Computed values

MnBi2Se2Te2 [R-3m], two-dimensional crystal, 1 monolayer; DFT-PBE; magnetic moment per atom 0.71 μB per atom
GeSi2N4 [Pm], neutral Ge-site vacancy (V_Ge) (site 2 of 2), calculated in a cell of 28 atoms; DFT-PBEsol; total spin moment m_s of the cell 3.99 μB; maximum site-projected spin moment 0.944 μB
CdHgSe2 [P3m1], (11-20) surface, 6.5 Å film; DFT-PBEsol; surface energy σ 0.26 J m⁻²
ordered Ga1.5Al0.5NP [Cm], (010)-oriented surface, 3.5 Å slab; HSE06@PBE; CBM depth below vacuum 3.00 eV
CuPt-ordered GaP0.5As0.5, (11-20)-oriented surface, 4.0 Å slab; DFT-PBE; computed E_g^dir 1.889 eV; vs lab value: GaP0.5As0.5 (alloy, F-43m): smallest direct gap = 2.04 eV (polycrystal, 1e+17 carriers per cm³, 300 K, electroreflectance)
ordered Hf0.5Ti0.5SSe [Pm], two-dimensional crystal, 2-layer slab; PBE+D3(BJ); E_vac − E_F 5.50 eV
W2AlSi3 [P4mm], (110)-oriented surface, 9.1 Å slab; DFT-PBE; surface energy σ 2.20 J m⁻²
Mg2BeCd2Te5 [Cm], As incorporated on the Te sublattice (As_Te) (site 3 of 5), 1 of 15 replaced; DFT-PBEsol (remark: doubtful: it includes the strain energy of another functional's geometry); energy of substitution 1.59 eV
ordered GeS0.5Te0.5 [Cm], Sb incorporated on the Ge sublattice (Sb_Ge) (site 1 of 2), 1 of 18 replaced; DFT-PBEsol; lattice parameter a 7.287 angstrom; b lattice parameter 3.970 angstrom; lattice parameter c 6.852 angstrom; average distance from the impurity site to the 6 nearest atoms 2.972 angstrom; relative change in mean atomic volume 1.161 %
PbSnO2 [P4/nmm], two-dimensional crystal, 1 monolayer; PBE0@PBE; computed VBM–CBM gap 4.15 eV
Ge2Si [C2/c], (001) surface, 12.9 Å film, hydrogen-capped; DFT-r2SCAN; computed E_g^dir 1.118 eV
GaTiTaO6 [P42nm], neutral Ga-on-Ti antisite, 36-atom cell, from the pure elements; DFT-PBE; energy of formation 5.48 eV